Simulation summary

According to r2SCAN+rVV10, the ligand transfer F* + NbCl5 → Cl* + NbFCl4, which hands Cl to a top Zr atom (originally bonded to 6 F) on (100)-oriented β-ZrF₄ surface (1.54 nm² cell) has a d(Cl–Zr) of the new bond in the product of 2.32 Å.